Calculated properties

When the aqueous conversion of [Ce(SO4)(H2O)7]²⁺ (tricapped trigonal prismatic, singlet, ligand bound by 2 sulfuryl O) to [Ce(SO4)(H2O)6]²⁺ (dodecahedral, singlet, ligand bound by 2 sulfuryl O) (balanced by liquid water; ligand, in any protonation state: sulfate) is calculated with PBE0-D3(BJ)/SMD//B3LYP-D4 with no outer waters (remark: not checked against measurements), the change in standard Gibbs free energy at 25 °C is 1.6 kJ/mol.
When the aqueous conversion of [Sc(SO4)2(H2O)4]⁻ (pentagonal bipyramidal, singlet, ligand bound by 3 sulfuryl O) to [Sc(SO4)2(H2O)3]⁻ (pentagonal bipyramidal, singlet, ligand bound by 4 sulfuryl O) (balanced by liquid water; ligand, in any protonation state: sulfate) is calculated with r2SCAN-D4/SMD//B3LYP-D4 with no outer waters (remark: not checked against measurements), the change in standard Gibbs free energy at 25 °C is -4.8 kJ/mol.
When the aqueous conversion of [Ca(NH2OH)(OH)(H2O)6]⁺ (dodecahedral, singlet, ligand bound by 1 amine N, protonated at O on N) to [Ca(NH2OH)(OH)(H2O)4]⁺ (octahedral, singlet, ligand bound by 1 amine N, protonated at O on N) (balanced by liquid water; ligand, in any protonation state: hydroxylamine) is calculated with PBE0-D3(BJ)/SMD//B3LYP-D4 with no outer waters (remark: not checked against measurements), the change in standard Gibbs free energy at 25 °C is -14.5 kJ/mol.
When the aqueous conversion of [Y(C3H3O4)(H2O)7]²⁺ (square antiprismatic, singlet, ligand bound by 1 carboxyl O, protonated at carboxyl O) to [Y(C3H3O4)(H2O)6]²⁺ (capped octahedral, singlet, ligand bound by 1 carboxyl O, protonated at carboxyl O) (balanced by liquid water; ligand, in any protonation state: malonate) is calculated with r2SCAN-D4/SMD//B3LYP-D4 with no outer waters (remark: not checked against measurements), the change in standard Gibbs free energy at 25 °C is 12.7 kJ/mol.
We ran ωB97M-V/SMD//B3LYP-D4 with 12 explicit outer waters and a learned potential's vibrations on the aqueous conversion of [TaO(H2SiO4)(OH)3(H2O)]²⁻ (octahedral, singlet, ligand bound by 1 O, protonated at O ×2) to [TaO(H3SiO4)(OH)4]²⁻ (octahedral, singlet, ligand bound by 1 O, protonated at O ×3) (balanced by liquid water; ligand, in any protonation state: silicate) (remark: not checked against measurements; unsure by about 10 kJ/mol) and found that its change in standard Gibbs free energy at 25 °C is 10.0 kJ/mol.
We ran PBE0-D3(BJ)/SMD//B3LYP-D4 with no outer waters on the aqueous conversion of [Zr(C3H2O4)2(OH)(H2O)2]⁻ (pentagonal bipyramidal, singlet, ligand bound by 4 carboxyl O) to [Zr(C3H2O4)(C3H3O4)(OH)2]⁻ (octahedral, singlet, ligand bound by 4 carboxyl O, protonated at carboxyl O) (balanced by liquid water; ligand, in any protonation state: malonate) (remark: not checked against measurements) and found that its change in standard Gibbs free energy at 25 °C is 13.2 kJ/mol.
When the aqueous conversion of [Pb(C2H3O2)(OH)(H2O)] (pyramidal, with the ion at the apex, singlet, ligand bound by 2 carboxyl O) to [Pb(C2H3O2)(OH)(H2O)2] (square pyramidal, singlet, ligand bound by 2 carboxyl O) (balanced by liquid water; ligand, in any protonation state: acetate) is calculated with ωB97M-V/SMD//B3LYP-D4 with 12 explicit outer waters and a learned potential's vibrations (remark: not checked against measurements; unsure by about 10 kJ/mol), the change in standard Gibbs free energy at 25 °C is 7.0 kJ/mol.
When the aqueous conversion of [TeO(C2HO4)2(OH)3]⁻ (octahedral, singlet, ligand bound by 2 carboxyl O, protonated at carboxyl O ×2) to [TeO(C2O4)2(OH)]⁻ (octahedral, singlet, ligand bound by 4 carboxyl O) (balanced by liquid water; ligand, in any protonation state: oxalate) is calculated with PBE0-D3(BJ)/SMD//B3LYP-D4 with no outer waters (remark: not checked against measurements), the change in standard Gibbs free energy at 25 °C is -28.6 kJ/mol.